Calculated properties

HfInNZr2 (No. 123) by DFT (r2SCAN) → colour parameter L* 77, a* coordinate in CIELAB color space -4, CIELAB b* -7, chroma C* 8